Computed values

At the PBEsol on HSE06 geometries level, Ag on Ge's site in rutile GeO2 [P42/mnm] (charge 0, spin 1/2, about D2h symmetry, nucleus: Ge with 6 O at 1.82 to 1.92 Å, 3.48 Å from the atom with the most spin, mean of 4 alike) (remark: the isotropic part lacks core polarization) shows a ⁷³Ge isotropic HF parameter a of -4.73 MHz and a ⁷³Ge axial hyperfine parameter b (defined by A∥ = a + 2b) of -0.42 MHz.
According to r²SCAN on HSE06 geometries, the P–vacancy pair (E center) (V_Ge–P_Ge) in Ge (at the measured lattice, charge -2, spin 1/2, about Cs symmetry, nucleus: Ge with 4 Ge at 2.45 to 2.49 Å, 4.33 Å from the atom with the most spin, mean of 2 alike) (remark: probably depends on the cell's size; sensitive to the k-mesh; the isotropic part lacks core polarization) has a ⁷³Ge isotropic HF parameter a of -10.3 MHz and a ⁷³Ge axial hyperfine parameter b (defined by A∥ = a + 2b) of -2.16 MHz.